{"compound": "CaY2Te4", "space_group": "P2/m", "method": "HSE06", "clamped-ion dielectric permittivity ε(∞)": 6.96, "optical index n": 2.64, "optical anisotropy Δn": 0.256, "sub-bandgap reflectance": 0.203, "electronic polarisability [Å³ per formula unit]": 38.0}
{"compound": "MoCaSr2O6", "space_group": "Fm-3m, No. 225", "method": "r²SCAN", "remark": "has imaginary modes", "clamped-ion dielectric permittivity ε(∞)": 4.31, "optical index n": 2.08, "optical anisotropy Δn": 0.000, "sub-bandgap reflectance": 0.122, "electronic polarisability [Å³ per formula unit]": 17.6, "maximum polar-mode LO frequency ωLO [1/cm]": 793}
{"compound": "Sr6TeSe2S3", "space_group": "C2/m", "method": "r²SCAN and r²SCAN+rVV10", "clamped-ion dielectric permittivity ε(∞)": 4.67, "ionic contribution to the dielectric constant": 5.91, "optical index n": 2.16, "optical anisotropy Δn": 0.010, "sub-bandgap reflectance": 0.135, "electronic polarisability [Å³ per formula unit]": 47.0}
{"compound": "AgTiTeO6", "space_group": "C2/c", "method": "r²SCAN and HSE06", "clamped-ion dielectric permittivity ε(∞)": 5.27, "ionic contribution to the dielectric constant": 9.30, "optical index n": 2.30, "optical anisotropy Δn": 0.191, "sub-bandgap reflectance": 0.155, "electronic polarisability [Å³ per formula unit]": 15.7}
{"compound": "high-temperature tetragonal lanthanum cuprate", "method": "HSE06", "clamped-ion dielectric permittivity ε(∞)": 4.80, "optical index n": 2.19, "optical anisotropy Δn": 0.011, "sub-bandgap reflectance": 0.139, "electronic polarisability [Å³ per formula unit]": 12.6, "experiment": "La2CuO4 (Cmce): electronic permittivity = 5"}
{"compound": "MnHfAs2O8", "space_group": "I-4m2, No. 119", "method": "r²SCAN+U and HSE06", "clamped-ion dielectric permittivity ε(∞)": 3.59, "ionic contribution to the dielectric constant": 8.03, "optical index n": 1.89, "optical anisotropy Δn": 0.133, "sub-bandgap reflectance": 0.095, "electronic polarisability [Å³ per formula unit]": 15.5}
{"compound": "half-Heusler ScAuSn", "space_group": "F-43m", "method": "HSE06", "clamped-ion dielectric permittivity ε(∞)": 17.1, "optical index n": 4.14, "optical anisotropy Δn": 0.000, "sub-bandgap reflectance": 0.373, "electronic polarisability [Å³ per formula unit]": 13.6}
{"compound": "Li8N2Se", "space_group": "I41md, No. 109", "method": "r²SCAN", "clamped-ion dielectric permittivity ε(∞)": 4.97, "ionic contribution to the dielectric constant": 13.6, "optical index n": 2.23, "optical anisotropy Δn": 0.007, "sub-bandgap reflectance": 0.145, "electronic polarisability [Å³ per formula unit]": 16.6}
{"compound": "Au2SrSiSe4", "space_group": "I222, No. 23", "method": "HSE06", "clamped-ion dielectric permittivity ε(∞)": 6.51, "optical index n": 2.55, "optical anisotropy Δn": 0.334, "sub-bandgap reflectance": 0.191, "electronic polarisability [Å³ per formula unit]": 32.0}
{"compound": "Ca2SrBN3", "space_group": "P4/mmm, No. 123", "method": "HSE06", "clamped-ion dielectric permittivity ε(∞)": 4.56, "optical index n": 2.14, "optical anisotropy Δn": 0.324, "sub-bandgap reflectance": 0.131, "electronic polarisability [Å³ per formula unit]": 14.3}
{"compound": "NaErS2O8", "space_group": "P21/m, No. 11", "method": "r²SCAN", "clamped-ion dielectric permittivity ε(∞)": 2.59, "ionic contribution to the dielectric constant": 4.53, "optical index n": 1.61, "optical anisotropy Δn": 0.063, "sub-bandgap reflectance": 0.055, "electronic polarisability [Å³ per formula unit]": 12.4}
{"compound": "GaMgAg2F7", "space_group": "Imma, No. 74", "method": "r²SCAN", "remark": "has imaginary modes", "clamped-ion dielectric permittivity ε(∞)": 2.47, "optical index n": 1.57, "optical anisotropy Δn": 0.013, "sub-bandgap reflectance": 0.050, "electronic polarisability [Å³ per formula unit]": 11.1, "maximum polar-mode LO frequency ωLO [1/cm]": 596}
{"compound": "LiRbSe", "space_group": "P4/nmm, No. 129", "method": "HSE06", "clamped-ion dielectric permittivity ε(∞)": 3.79, "optical index n": 1.95, "optical anisotropy Δn": 0.050, "sub-bandgap reflectance": 0.103, "electronic polarisability [Å³ per formula unit]": 8.96}
{"compound": "potassium arsenite", "space_group": "Pbcm, No. 57", "method": "HSE06", "clamped-ion dielectric permittivity ε(∞)": 2.92, "optical index n": 1.71, "optical anisotropy Δn": 0.179, "sub-bandgap reflectance": 0.068, "electronic polarisability [Å³ per formula unit]": 6.71}
{"compound": "CaFe2P4O14", "space_group": "P-1, No. 2", "method": "HSE06", "clamped-ion dielectric permittivity ε(∞)": 3.04, "optical index n": 1.74, "optical anisotropy Δn": 0.076, "sub-bandgap reflectance": 0.074, "electronic polarisability [Å³ per formula unit]": 24.4}
{"compound": "bixbyite yttrium oxide", "method": "r²SCAN", "clamped-ion dielectric permittivity ε(∞)": 3.75, "ionic contribution to the dielectric constant": 9.02, "optical index n": 1.94, "optical anisotropy Δn": 0.000, "sub-bandgap reflectance": 0.102, "electronic polarisability [Å³ per formula unit]": 8.52, "experiment": "electronic permittivity = 3.72 (square of refractive index), refractive index = 1.87 (at 5000 nm)"}
{"compound": "CaC2-type barium peroxide", "method": "r²SCAN", "clamped-ion dielectric permittivity ε(∞)": 3.36, "ionic contribution to the dielectric constant": 10.6, "optical index n": 1.83, "optical anisotropy Δn": 0.069, "sub-bandgap reflectance": 0.086, "electronic polarisability [Å³ per formula unit]": 5.23, "experiment": "refractive index = 1.85 (at 589 nm, greatest principal value)"}
{"compound": "barium yttrium oxide", "space_group": "Cmcm, No. 63", "method": "r²SCAN", "clamped-ion dielectric permittivity ε(∞)": 3.98, "ionic contribution to the dielectric constant": 14.6, "optical index n": 2.00, "optical anisotropy Δn": 0.064, "sub-bandgap reflectance": 0.110, "electronic polarisability [Å³ per formula unit]": 13.2}
{"compound": "manganese(II) phosphate", "space_group": "P21/c, No. 14", "method": "HSE06", "clamped-ion dielectric permittivity ε(∞)": 2.91, "optical index n": 1.71, "optical anisotropy Δn": 0.021, "sub-bandgap reflectance": 0.068, "electronic polarisability [Å³ per formula unit]": 14.6}
{"compound": "chalcopyrite silver aluminum sulfide", "method": "HSE06", "clamped-ion dielectric permittivity ε(∞)": 5.02, "optical index n": 2.24, "optical anisotropy Δn": 0.067, "sub-bandgap reflectance": 0.147, "electronic polarisability [Å³ per formula unit]": 11.6, "experiment": "refractive index = 2.3 (chalcopyrite)"}
{"compound": "ZnBeSi2P4", "space_group": "I-4, No. 82", "method": "r²SCAN", "clamped-ion dielectric permittivity ε(∞)": 9.13, "ionic contribution to the dielectric constant": 1.44, "optical index n": 3.02, "optical anisotropy Δn": 0.030, "sub-bandgap reflectance": 0.253, "electronic polarisability [Å³ per formula unit]": 24.8}
{"compound": "SnCrLaCaO6", "space_group": "Pc, No. 7", "method": "HSE06", "clamped-ion dielectric permittivity ε(∞)": 4.26, "optical index n": 2.06, "optical anisotropy Δn": 0.013, "sub-bandgap reflectance": 0.121, "electronic polarisability [Å³ per formula unit]": 15.2}
{"compound": "SrSiP2", "space_group": "I-42d, No. 122", "method": "HSE06", "clamped-ion dielectric permittivity ε(∞)": 8.18, "optical index n": 2.86, "optical anisotropy Δn": 0.204, "sub-bandgap reflectance": 0.232, "electronic polarisability [Å³ per formula unit]": 15.5}
{"compound": "pre-perovskite lead titanate", "method": "HSE06", "clamped-ion dielectric permittivity ε(∞)": 4.92, "optical index n": 2.22, "optical anisotropy Δn": 0.005, "sub-bandgap reflectance": 0.143, "electronic polarisability [Å³ per formula unit]": 9.95, "experiment": "PbTiO3 (P4mm): electronic permittivity = 6.25; PbTiO3 (tetragonal, P4mm): refractive index = 2.75 (at 589 nm)"}
{"compound": "Tb3Si2O6Cl5", "space_group": "C2/m, No. 12", "method": "HSE06", "clamped-ion dielectric permittivity ε(∞)": 2.94, "optical index n": 1.71, "optical anisotropy Δn": 0.046, "sub-bandgap reflectance": 0.069, "electronic polarisability [Å³ per formula unit]": 29.3}
{"compound": "LiFePO4", "space_group": "Pnma", "method": "r²SCAN+U and HSE06", "clamped-ion dielectric permittivity ε(∞)": 2.92, "ionic contribution to the dielectric constant": 5.30, "optical index n": 1.71, "optical anisotropy Δn": 0.011, "sub-bandgap reflectance": 0.068, "electronic polarisability [Å³ per formula unit]": 6.76, "experiment": "refractive index = 1.696 (triphylite, at 589 nm, least principal value), size of the birefringence = 0.007 (triphylite, at 589 nm)"}
{"compound": "zinc molybdate", "space_group": "P-1, No. 2", "method": "HSE06", "clamped-ion dielectric permittivity ε(∞)": 3.34, "optical index n": 1.83, "optical anisotropy Δn": 0.053, "sub-bandgap reflectance": 0.086, "electronic polarisability [Å³ per formula unit]": 9.01}
{"compound": "Zn4CdS5", "space_group": "P3m1, No. 156", "method": "HSE06", "clamped-ion dielectric permittivity ε(∞)": 5.14, "optical index n": 2.27, "optical anisotropy Δn": 0.041, "sub-bandgap reflectance": 0.150, "electronic polarisability [Å³ per formula unit]": 28.6, "experiment": "Cd0.2Zn0.8S (alloy): electronic permittivity = 5.1 (infrared reflection)"}
{"compound": "pyroxene MnSrGe2O6", "method": "HSE06", "clamped-ion dielectric permittivity ε(∞)": 3.28, "optical index n": 1.81, "optical anisotropy Δn": 0.040, "sub-bandgap reflectance": 0.083, "electronic polarisability [Å³ per formula unit]": 13.5}
{"compound": "Cr2SnTeO8", "space_group": "Cmmm", "method": "HSE06", "clamped-ion dielectric permittivity ε(∞)": 4.40, "optical index n": 2.10, "optical anisotropy Δn": 0.176, "sub-bandgap reflectance": 0.126, "electronic polarisability [Å³ per formula unit]": 16.5}
{"compound": "SnBiF5", "space_group": "C2/c, No. 15", "method": "HSE06", "clamped-ion dielectric permittivity ε(∞)": 2.79, "optical index n": 1.67, "optical anisotropy Δn": 0.079, "sub-bandgap reflectance": 0.063, "electronic polarisability [Å³ per formula unit]": 12.5}
{"compound": "MnMgTe2", "space_group": "P-4m2, No. 115", "method": "HSE06", "clamped-ion dielectric permittivity ε(∞)": 5.50, "optical index n": 2.34, "optical anisotropy Δn": 0.019, "sub-bandgap reflectance": 0.162, "electronic polarisability [Å³ per formula unit]": 18.4}